Calculated properties

Mg+Ta co-substituted rocksalt GaN (cation-site fractions: 16.7% Mg, 8.33% Ta), fully relaxed, single Ga36Mg8Ta4N48 SQS | DFT-PBEsol (remark: the same calculation in r2SCAN+rVV10 missed its lab check) | energy relative to the wurtzite phase 510.6 meV per formula unit
an As vacancy near the interface of Al2O3 on As-terminated GaAs(001), 0.7 Å into the GaAs from interface 1, the upper As-terminated (001) face of GaAs against Al2O3, at a site bonded to 2 Al + 2 Ga | hybrid DFT (HSE06) (remark: one site in one model; one charge is only metastable; includes a wider rearrangement of the stack; the defect moves or rebonds away from this site; the carrier is trapped on other atoms nearby; this method missed its lab check) | transition level above valence band of GaAs (-1/-2) 1.57 eV | transition level below conduction band of GaAs (-1/-2) -0.33 eV | transition level above valence band of amorphous Al2O3 (-1/-2) 5.56 eV | transition level below conduction band of amorphous Al2O3 (-1/-2) -0.12 eV
Cl-saturated (2×1) dimer surface of Si(100), one Cl per dimer atom, after 6.8 nm⁻² of Cl→F exchange, one impact of a neutral 25 eV Ar atom, 0° incidence (along the normal), aimed 0.1 Å from the top Si atom, passing an F 1.5 Å above the top at 0.59 Å and an Si at the top at 0.10 Å, slab temperature 0 K, depths from the uppermost host atom, positive into the slab | r2SCAN molecular dynamics (remark: one trajectory, not a mean) | kinetic energy of the slab (at 63.8 fs) 15.91 eV | kinetic energy of the slab (at 104.9 fs) 10.87 eV | kinetic energy of the slab (at 146.2 fs) 5.42 eV | kinetic energy of the slab (at 215.2 fs) 6.96 eV | kinetic energy of the slab (at 248.2 fs) 6.76 eV | kinetic energy of the slab (at 290.2 fs) 8.72 eV
elementary step N2O(ad) → N2(ad) + O(ad) on acac-modified Ir(111) (ligand density 3.1 nm⁻²), 1.61 nm² cell, acac: acetylacetonate | r2SCAN+rVV10//rev-vdW-DF2 (remark: not checked against measurements; an adsorbed state may be short-lived; the layer rearranges into a lower form than its reference; the layer has a lower arrangement that the search missed; the search may have missed a lower arrangement of the layer) | reaction energy (each species adsorbed separately) -1.75 eV
RuF5 adsorbed on Ru(0001) precovered with 13.8 Al per nm², 1.02 nm² cell | RPBE//rev-vdW-DF2 (remark: the same calculation in rev-vdW-DF2 missed its lab check on clean surfaces; an adsorbed state may be short-lived; it may split as it lands) | adsorption energy (negative if bound) -5.32 eV | change in adsorption energy from the clean surface (positive if weaker) -2.50 eV
O at an interstitial site near the interface between (001)-oriented bixbyite In2O3 and an amorphous Al2O3 overlayer, 0.0 Å into the amorphous Al2O3 from interface 2, bonded to 1 Al + 1 In + 1 O at charge +2, bonded to 4 In at charge -2 | HISS (remark: one site in one model; a metastable level in HSE06; the defect moves or rebonds away from this site; its depth differs with its charge; the same calculation in HSE06 missed its lab check) | transition level above valence band of bixbyite In2O3 (-1/-2) 2.56 eV
surface reaction CH2CH* + O* ⟶ CH2C* + OH* on the Rh(100) slab | harmonic transition-state theory on optB88-vdW//rev-vdW-DF2 (remark: the same calculation in rev-vdW-DF2 missed its lab check on barriers) | log10 of the forward rate constant in s⁻¹ (200 °C, per site at unit coverages) 3.6 | log10 of the forward rate constant in s⁻¹ (300 °C, per site at unit coverages) 5.2 | log10 of the forward rate constant in s⁻¹ (400 °C, per site at unit coverages) 6.4 | log10 of the backward rate constant in s⁻¹ (300 °C, per site at unit coverages) 2.2
supported Sn_2 cluster on NH2- and NH-covered β-Si3N4(10-10) (4.5 and 4.5 per nm², respectively), lowest-lying isomer found, unreacted with the support | DFT-PBEsol (remark: the same calculation in r2SCAN+rVV10 missed its lab check; may include a change of the surface itself) | binding energy per atom against isolated adatoms (positive if bound) 0.87 eV | energy to detach one atom as an isolated adatom 1.74 eV
hydroxylated α-Al2O3(0001), with 15.3 bridging OH per nm², band of the wag of CH2 bonded to two C (one mode per cell) at the reacting site after the step Ru(chd)(CO)3 → Ru(chd)(CO)2* + CO (chd = 1,3-cyclohexadiene), 1.4 nm² cell | r2SCAN+rVV10 (remark: the product may have lower forms) | share of the named motion in the band 76 %
Si–Ge oxidation by H2O2(aq) in SiGe modeled as the SiH2(GeH3)-GeH3 cluster, stepwise oxidation mechanism, 6 additional explicit waters, etchant concentration 1 mol/L | PBE0-D3(BJ)/SMD//B3LYP-D4 (remark: this method missed its lab check; ωB97M-V's barriers for Ge and SiGe are far above those from measured etch rates) | Gibbs energy barrier at 25 °C (largest rise from the reactants or any minimum reached first) 109.0 kJ/mol | log10 of the Eyring rate per bond in s⁻¹ (25 °C, 1 mol/L of etchant) -6.3
aqueous cleavage of the Si-C bond of Si(OH)2F-CH2SiH3 (a cluster model of SiC or SiCO) by HF with H3O⁺, 1 M pre-complexed etchant, +3 explicit H2O, associative route | B3LYP-D4/C-PCM (remark: this method missed its lab check) | Gibbs energy rise at 25 °C (between the two points that set ωB97M-V's barrier) 168.5 kJ/mol
zinc oxide (ZnO) in P6_3mc, wurtzite, uniaxial compression along [2-1-10], all other stress components relaxed | RPBE (remark: past the first instability in r2SCAN) | true compressive stress (at 26% compressive strain) 60.8 GPa | true compressive stress (at 28% compressive strain) 73.0 GPa | true compressive stress (at 30% compressive strain) 87.8 GPa